According to PBEsol ΔSCF on r2SCAN+rVV10 geometries, an I atom (bonded to Ti) of intact adsorbed TiI4 on clean α-Al₂O₃(0001) (0.73 nm⁻² coverage) (remark: not checked against measurements; partly dissociated, with a bond stretched by over 18%; at best metastable, as a reacted form is lower; less sure, as electrons probably drifted into a level that the hole pulls down) has a core-level I 3d5/2 binding-energy shift (relative to I bonded to Ti in gaseous titanium tetraiodide) of -2.05 eV.
At the HSE06 ΔSCF on r2SCAN+rVV10 geometries level, an I atom (in H2ISi; bonded to Si, and to Ti of the surface) of reacted SiH2I2 (split into H2ISi (on O and Ti) and I (on Ti)) on bare anatase TiO2(101) (coverage 0.86 per nm²) (remark: not checked against measurements; other products may be lower) shows a core-level I 3d5/2 binding-energy shift (relative to I bonded to Si in gaseous SiH2I2) of -0.97 eV.
According to RPBE ΔSCF on r2SCAN+rVV10 geometries, an I atom (in I2Si; bonded to Si, and to Co of the surface) of reacted SiI4 (split into I2Si (on Co and Si) and 2 × I (on Co and Si)) on CoSi₂(111) without adsorbates, its outer trilayer consisting of one Co plane between two Si planes (0.91 nm⁻² coverage) (remark: not checked against measurements; other products may be lower) has a core-level I 3d5/2 binding-energy shift (relative to I bonded to Si in gaseous SiI4, after adding the adsorbate-free surface's work function) of -1.31 eV.
At the HSE06 ΔSCF on r2SCAN+rVV10 geometries level, an I atom (in H2ISi; bonded to Si, and to Al of the surface) of reacted SiH2I2 (split into H2ISi (on Al and N) and I (on Al)) on bare AlN (10-10) substrate (1.08 nm⁻² coverage) (remark: not checked against measurements; other products may be lower) shows a core-level I 3d5/2 binding-energy shift (relative to I bonded to Si in gaseous SiH2I2) of -1.36 eV.
According to r2SCAN ΔSCF on r2SCAN+rVV10 geometries, an I atom (in a molecule with no bond to the surface; bonded to Hf; one of 4 alike) of intact adsorbed HfI4 on Ru(0001) with one fcc-bound H atom per top-layer Ru atom (0.99 nm⁻² coverage) (remark: not checked against measurements; a charge-transfer final state, so the main line may lie higher) has a core-level I 3d5/2 binding-energy shift (relative to I bonded to Hf in gaseous HfI4, after adding the adsorbate-free surface's work function) of -1.19 eV and a final-state (screening) part of the I 3d5/2 shift (relative to I bonded to Hf in gaseous HfI4, after adding the adsorbate-free surface's work function) of -1.30 eV.